First-principles data

Os on InGaP2(110) / r²SCAN with HSE06 band edges (remark: this method failed a lab check: a barrier's change between two contacts on one III–V crystal; this method failed a lab check: a barrier's change between two nitrides or other such compounds on Si or Ge) / Schottky barrier to the conduction band 0.44 eV / Schottky barrier to the valence band 1.30 eV
NiAl(110) (Pm-3m) contact on V2Se9(110) (C2/c) / r²SCAN+rVV10 with HSE06 band edges (remark: this method failed a lab check: a barrier's change between two metals on one substrate) / Schottky barrier to the conduction band 0.74 eV / Schottky barrier to the valence band 0.79 eV
Mg2Au contact to Si(111) / r²SCAN with HSE06 band edges (remark: this method failed its lab check) / Schottky barrier to the conduction band 0.61 eV / Schottky barrier to the valence band 0.51 eV
monolayer antimonene on PdTe2 / r²SCAN+rVV10 with HSE06 band edges (remark: this method failed a lab check: a barrier's change between two contacts, against spectra) / Schottky barrier to the conduction band 0.906 eV / Schottky barrier to the valence band 0.564 eV